crystal  space group  theory  g(E<sub>F</sub>) [per eV per atom]
intermetallic HoIn  Pm-3m  r²SCAN  0.46
intermetallic Ca<sub>8</sub>Ir<sub>2</sub>In  C2  r²SCAN  0.59
strontium arsenide (Sr<sub>2</sub>As<sub>3</sub>)  Pnna  r²SCAN+rVV10  0.25
scandium zirconium niobium nitride (Sc<sub>2</sub>Zr<sub>3</sub>NbN<sub>6</sub>)  C2/m  r²SCAN  0.25